DFT results

| Formula | Case | Theory | Remark | Result |
|---|---|---|---|---|
| a free-standing (-101) film of 8 cation layers cut from monoclinic (P21/c) Hf0.5Zr0.5O2 | Hf and Zr in alternate planes, with 1 NH3 taken up on each face per 35 Å² cell | r2SCAN+rVV10 | not checked against measurements; sensitive to the arrangement of H | absolute electrostatic potential energy difference between the vacuum regions on either side of the slab 0.00 eV; ionisation energy change ΔIE from the bare film (bulk band-edge reference, two-face average) -2.22 eV |
| a free-standing (100) film of 6 cation layers cut from polar orthorhombic (Pca21) HfO2 | polar axis c, with 2 NH3 taken up on each face per 25 Å² cell | PBEsol on r2SCAN+rVV10 geometries | not checked against measurements; it may have no barrier to the lower form; sensitive to the arrangement of H; only metastable | absolute electrostatic potential energy difference between the vacuum regions on either side of the slab 0.00 eV |
| a free-standing (100) film of 6 cation layers cut from antipolar orthorhombic (Pbca) ZrO2 | indexed on a 10.1 × 5.3 × 5.1 Å cell, with 3 H2O taken up on each face per 27 Å² cell | r2SCAN on r2SCAN+rVV10 geometries | not checked against measurements; some molecules are loosely bound and turn easily; sensitive to the arrangement of H | absolute electrostatic potential energy difference between the vacuum regions on either side of the slab 0.01 eV |
| freestanding (11-20)-oriented α-Al2O3 (corundum structure, R-3c) film 6 cation layers thick | indexed with a = 4.8 Å, b = 4.8 Å, c = 13.0 Å, 2 × (O → NH) per 36 Å² on each surface | PBEsol on r2SCAN+rVV10 geometries | not checked against measurements; sensitive to the arrangement of H | absolute electrostatic potential energy difference between the vacuum regions on either side of the slab 0.00 eV |